Relaxed structures from a DFT study of Ta on Fe's site in Fe (Im-3m)

They can include metastable forms and reference structures, such as a clean host or a free molecule. Learned potentials proposed many of the starting structures, and made any amorphous part.

A periodic cell (Fe127Ta, net moment 281.7 μB), relaxed in RPBE:
128
Lattice="0 11.4422 0 11.4422 0 0 0 0 -11.4422" pbc="T T T"
Fe 4.296 1.433 -10.015
Fe 7.147 1.433 -10.015
Fe 1.468 1.468 -10.05
Fe 9.974 1.468 -10.05
Fe 1.433 4.296 -10.015
Fe 4.295 4.295 -10.014
Fe 7.147 4.295 -10.014
Fe 10.009 4.296 -10.015
Fe 1.433 7.147 -10.015
Fe 4.295 7.147 -10.014
Fe 7.147 7.147 -10.014
Fe 10.009 7.147 -10.015
Fe 1.468 9.974 -10.05
Fe 4.296 10.009 -10.015
Fe 7.147 10.009 -10.015
Fe 9.974 9.974 -10.05
Ta 0 0 -8.582
Fe 2.875 0 -8.582
Fe 5.721 0 -8.582
Fe 8.567 0 -8.582
Fe 0 2.875 -8.582
Fe 2.87 2.87 -8.582
Fe 5.721 2.864 -8.582
Fe 8.572 2.87 -8.582
Fe 0 5.721 -8.582
Fe 2.864 5.721 -8.582
Fe 5.721 5.721 -8.582
Fe 8.578 5.721 -8.582
Fe 0 8.567 -8.582
Fe 2.87 8.572 -8.582
Fe 5.721 8.578 -8.582
Fe 8.572 8.572 -8.582
Fe 4.296 1.433 -7.149
Fe 7.147 1.433 -7.149
Fe 1.468 1.468 -7.113
Fe 9.974 1.468 -7.113
Fe 1.433 4.296 -7.149
Fe 4.295 4.295 -7.149
Fe 7.147 4.295 -7.149
Fe 10.009 4.296 -7.149
Fe 1.433 7.147 -7.149
Fe 4.295 7.147 -7.149
Fe 7.147 7.147 -7.149
Fe 10.009 7.147 -7.149
Fe 1.468 9.974 -7.113
Fe 4.296 10.009 -7.149
Fe 7.147 10.009 -7.149
Fe 9.974 9.974 -7.113
Fe 0 0 -5.707
Fe 2.87 0 -5.711
Fe 5.721 0 -5.718
Fe 8.572 0 -5.711
Fe 0 2.87 -5.711
Fe 2.876 2.876 -5.706
Fe 5.721 2.864 -5.717
Fe 8.566 2.876 -5.706
Fe 0 5.721 -5.718
Fe 2.864 5.721 -5.717
Fe 5.721 5.721 -5.721
Fe 8.578 5.721 -5.717
Fe 0 8.572 -5.711
Fe 2.876 8.566 -5.706
Fe 5.721 8.578 -5.717
Fe 8.566 8.566 -5.706
Fe 1.433 1.433 -4.286
Fe 4.295 1.432 -4.286
Fe 7.147 1.432 -4.286
Fe 10.009 1.433 -4.286
Fe 1.432 4.295 -4.286
Fe 4.299 4.299 -4.282
Fe 7.143 4.299 -4.282
Fe 10.01 4.295 -4.286
Fe 1.432 7.147 -4.286
Fe 4.299 7.143 -4.282
Fe 7.143 7.143 -4.282
Fe 10.01 7.147 -4.286
Fe 1.433 10.009 -4.286
Fe 4.295 10.01 -4.286
Fe 7.147 10.01 -4.286
Fe 10.009 10.009 -4.286
Fe 0 0 -2.861
Fe 2.864 0 -2.861
Fe 5.721 0 -2.861
Fe 8.578 0 -2.861
Fe 0 2.864 -2.861
Fe 2.864 2.864 -2.861
Fe 5.721 2.861 -2.861
Fe 8.578 2.864 -2.861
Fe 0 5.721 -2.861
Fe 2.861 5.721 -2.861
Fe 5.721 5.721 -2.861
Fe 8.581 5.721 -2.861
Fe 0 8.578 -2.861
Fe 2.864 8.578 -2.861
Fe 5.721 8.581 -2.861
Fe 8.578 8.578 -2.861
Fe 1.433 1.433 -1.435
Fe 4.295 1.432 -1.435
Fe 7.147 1.432 -1.435
Fe 10.009 1.433 -1.435
Fe 1.432 4.295 -1.435
Fe 4.299 4.299 -1.439
Fe 7.143 4.299 -1.439
Fe 10.01 4.295 -1.435
Fe 1.432 7.147 -1.435
Fe 4.299 7.143 -1.439
Fe 7.143 7.143 -1.439
Fe 10.01 7.147 -1.435
Fe 1.433 10.009 -1.435
Fe 4.295 10.01 -1.435
Fe 7.147 10.01 -1.435
Fe 10.009 10.009 -1.435
Fe 0 0 -0.015
Fe 2.87 0 -0.01
Fe 5.721 0 -0.003
Fe 8.572 0 -0.01
Fe 0 2.87 -0.01
Fe 2.876 2.876 -0.015
Fe 5.721 2.864 -0.004
Fe 8.566 2.876 -0.015
Fe 0 5.721 -0.003
Fe 2.864 5.721 -0.004
Fe 5.721 5.721 0
Fe 8.578 5.721 -0.004
Fe 0 8.572 -0.01
Fe 2.876 8.566 -0.015
Fe 5.721 8.578 -0.004
Fe 8.566 8.566 -0.015

A periodic cell (Fe127Ta, net moment 264.9 μB), relaxed in PBEsol:
128
Lattice="0 11.1466 0 11.1466 0 0 0 0 -11.1466" pbc="T T T"
Fe 1.433 1.433 -9.793
Fe 4.185 1.397 -9.757
Fe 6.962 1.397 -9.757
Fe 9.714 1.433 -9.793
Fe 1.397 4.185 -9.757
Fe 4.184 4.184 -9.756
Fe 6.962 4.184 -9.756
Fe 9.75 4.185 -9.757
Fe 1.397 6.962 -9.757
Fe 4.184 6.962 -9.756
Fe 6.962 6.962 -9.756
Fe 9.75 6.962 -9.757
Fe 1.433 9.714 -9.793
Fe 4.185 9.75 -9.757
Fe 6.962 9.75 -9.757
Fe 9.714 9.714 -9.793
Ta 0 0 -8.36
Fe 2.807 0 -8.36
Fe 5.573 0 -8.36
Fe 8.34 0 -8.36
Fe 0 2.807 -8.36
Fe 2.797 2.797 -8.36
Fe 5.573 2.789 -8.36
Fe 8.349 2.797 -8.36
Fe 0 5.573 -8.36
Fe 2.789 5.573 -8.36
Fe 5.573 5.573 -8.36
Fe 8.357 5.573 -8.36
Fe 0 8.34 -8.36
Fe 2.797 8.349 -8.36
Fe 8.349 8.349 -8.36
Fe 5.573 8.357 -8.36
Fe 4.185 1.397 -6.963
Fe 6.962 1.397 -6.963
Fe 1.397 4.185 -6.963
Fe 4.184 4.184 -6.964
Fe 6.962 4.184 -6.964
Fe 9.75 4.185 -6.963
Fe 1.397 6.962 -6.963
Fe 4.184 6.962 -6.964
Fe 6.962 6.962 -6.964
Fe 9.75 6.962 -6.963
Fe 4.185 9.75 -6.963
Fe 6.962 9.75 -6.963
Fe 1.433 1.433 -6.927
Fe 9.714 1.433 -6.927
Fe 1.433 9.714 -6.927
Fe 9.714 9.714 -6.927
Fe 0 0 -5.553
Fe 2.797 0 -5.563
Fe 5.573 0 -5.571
Fe 8.349 0 -5.563
Fe 0 2.797 -5.563
Fe 2.802 2.802 -5.557
Fe 5.573 2.79 -5.569
Fe 8.344 2.802 -5.557
Fe 0 5.573 -5.571
Fe 2.79 5.573 -5.569
Fe 5.573 5.573 -5.572
Fe 8.356 5.573 -5.569
Fe 0 8.349 -5.563
Fe 2.802 8.344 -5.557
Fe 8.344 8.344 -5.557
Fe 5.573 8.356 -5.569
Fe 1.397 1.397 -4.175
Fe 4.184 1.396 -4.176
Fe 6.962 1.396 -4.176
Fe 9.75 1.397 -4.175
Fe 1.396 4.184 -4.176
Fe 4.188 4.188 -4.172
Fe 6.959 4.188 -4.172
Fe 9.751 4.184 -4.176
Fe 1.396 6.962 -4.176
Fe 4.188 6.959 -4.172
Fe 6.959 6.959 -4.172
Fe 9.751 6.962 -4.176
Fe 1.397 9.75 -4.175
Fe 9.75 9.75 -4.175
Fe 4.184 9.751 -4.176
Fe 6.962 9.751 -4.176
Fe 0 0 -2.787
Fe 2.789 0 -2.787
Fe 5.573 0 -2.787
Fe 8.357 0 -2.787
Fe 0 2.789 -2.787
Fe 2.79 2.79 -2.787
Fe 5.573 2.788 -2.787
Fe 8.356 2.79 -2.787
Fe 0 5.573 -2.787
Fe 2.788 5.573 -2.787
Fe 5.573 5.573 -2.787
Fe 8.359 5.573 -2.787
Fe 0 8.357 -2.787
Fe 2.79 8.356 -2.787
Fe 5.573 8.359 -2.787
Fe 8.356 8.356 -2.787
Fe 1.397 1.397 -1.398
Fe 4.184 1.396 -1.398
Fe 6.962 1.396 -1.398
Fe 9.75 1.397 -1.398
Fe 1.396 4.184 -1.398
Fe 4.188 4.188 -1.401
Fe 6.959 4.188 -1.401
Fe 9.751 4.184 -1.398
Fe 1.396 6.962 -1.398
Fe 4.188 6.959 -1.401
Fe 6.959 6.959 -1.401
Fe 9.751 6.962 -1.398
Fe 1.397 9.75 -1.398
Fe 9.75 9.75 -1.398
Fe 4.184 9.751 -1.398
Fe 6.962 9.751 -1.398
Fe 0 0 -0.02
Fe 2.797 0 -0.011
Fe 5.573 0 -0.002
Fe 8.349 0 -0.011
Fe 0 2.797 -0.011
Fe 2.802 2.802 -0.016
Fe 5.573 2.79 -0.004
Fe 8.344 2.802 -0.016
Fe 0 5.573 -0.002
Fe 2.79 5.573 -0.004
Fe 5.573 5.573 -0.001
Fe 8.356 5.573 -0.004
Fe 0 8.349 -0.011
Fe 2.802 8.344 -0.016
Fe 8.344 8.344 -0.016
Fe 5.573 8.356 -0.004
